crystal, system, theory, remark, peak cross-section of the O K-edge absorption (1st of 3 peaks) [Mb], peak cross-section of the O K-edge absorption (2nd of 3 peaks) [Mb], peak cross-section of the O K-edge absorption (3rd of 3 peaks) [Mb]
"InGaZnO4 (amorphous, quench rate = 3 K/ps)", "O atom (neighbours Ga at 1.85 Å (which has 4 O), In at 2.02 Å (5 O), In at 2.13 Å (5 O)), defect-free, melt-quenched sample 8, broadened by 1 eV, energy scale aligned to the experimental peak of ZnO", LAK with a full core hole on r2SCAN geometries, not checked against measurements; a learned potential made the glass, 1.04, 0.90, 0.40